Computed values

Crystal; Symmetry; System; Functional; Remark; Result
Cu3Ni3Ti2; R32; -; DFT-HSE06; doubtful: it includes the strain energy of another functional's geometry; enthalpy of formation -0.22 eV/atom
Cd3MgSe2Te2; Cmm2; -; PBEsol+D3(BJ); -; B0 50 GPa
GeSc4Se3; I4/mmm; neutral Se vacancy defect (site 1 of 2), relative to the pure elements, supercell of 32 atoms; PET-OMAD-S (machine-learned potential); -; defect formation enthalpy ΔHf 4.20 eV
Ca3CrN3; Cmcm; neutral Ca vacancy defect (site 1 of 2), 28-site supercell; DFT-r2SCAN; doubtful: differences from other cells or methods may come from unequal k-meshes, smearings or other settings; largest on-site spin moment 0.708 μ_B
calcium titanate-type magnesium aluminate; -; Na-for-Al substitution, 1 of 12 replaced; DFT-r2SCAN; -; "total magnetic moment per cell 2 μ_B; largest on-site spin moment 0.523 μ_B"
CrN4Ti3; R-3m; neutral Ti on the Cr site, relative to the pure elements, supercell of 32 atoms; mBEEF; doubtful: it includes the strain energy of another functional's geometry; defect formation enthalpy ΔHf -1.93 eV
Co2Fe3; P4/mmm; -; DFT-PBEsol; -; "lattice constant a 2.805 Å; lattice constant c 14.00 Å; crystal density 8.609 g/cm³; mean nearest-neighbour (NN) spacing 2.425 Å; shortest interatomic distance d_min 2.420 Å"
cubic quadruple perovskite CaMn7O12; -; neutral Mn vacancy defect (6-fold site), 40-site supercell; HSE12; not the ground state; "total magnetic moment per cell 47 μ_B; largest on-site spin moment 3.534 μ_B"
CdHg3S2Te2; Amm2; -; PET-MAD-S 1.6 (machine-learned potential); -; enthalpy of formation -0.31 eV/atom
cinnabar-type mercuric oxide; -; Ni-for-Hg substitution, 1 of 12 replaced; r2SCAN+rVV10; -; "lattice constant a 3.478 Å; lattice constant c 8.637 Å; ⟨d⟩ from the doped site to its 2 NNs 1.944 Å; lattice volume change on a per-atom basis -4.182 %"
AsAuN2Ti4; P-6m2; Sn-for-As substitution, 1 of 4 replaced; DFT-r2SCAN; -; mean density of states in a window of roughly ±0.4 eV centred on EF 0.545 states/eV per atom
INa2O6Sc; R-3; Br-for-I substitution, 1 of 4 replaced; mTASK; -; "calculated largest spacing between adjacent energy levels near the Fermi level 2.241 eV; calculated energy gap between occupied and unoccupied states 2.241 eV"
PdCuGaO4; Imma; neutral Cu vacancy, 28-atom cell; DFT-r2SCAN; -; "total magnetic moment per cell 1 μ_B; largest on-site spin moment 0.374 μ_B"
barium oxide (BaO); F-43m; -; DFT-HSE06; -; volume 25.8 Å3/atom
Mg2O6ScTa; R3; Zr-for-Sc substitution, 1 of 4 replaced; DFT-HSE06; doubtful: it includes the strain energy of another functional's geometry; ΔE_sub 2.29 eV
Pt2Pd3Cu; P4/mmm; -; DFT-r2SCAN; -; volume 14.5 Å3/atom